Calculated properties

| Formula | System | Functional | ΔE_mix vs. isostructural 2D Nb2CS2 and 2D Ta2CS2 [meV/atom] |
|---|---|---|---|
| ordered Ta1.5Nb0.5CS2 | freestanding sheet | MACE-MPA-0 (machine-learned potential) | -5.999 |